DFT results

formula & system & method & remark & transition-state destabilisation relative to the clean surface, both energies referenced to the gas (positive = less stable) [eV] \\
\hline
reaction Ir(MeCp)(chd)* → Ir(cyclo[C(CH2)CHCHCHCH])(chd)* + H* on Ir(111) precovered with 1.2 (MeCp) per nm² & 1.61 nm² cell, chd: 1,3-cyclohexadiene & optB88-vdW//rev-vdW-DF2 & the same calculation in rev-vdW-DF2 missed its lab check on clean surfaces' barriers; it binds differently on the clean surface & 0.35 \\
reaction Cu(dmap)2* → Cu(CH3N(CH3)CH2C(CH3)O)(dmap)* + H* on Al-terminated θ-CuAl2(001) precovered with 1.1 dmap per nm² & 1.83 nm² cell, dmap: 1-dimethylamino-2-propoxide & RPBE//rev-vdW-DF2 & the surface itself rearranges; it binds differently on the clean surface & 1.18 \\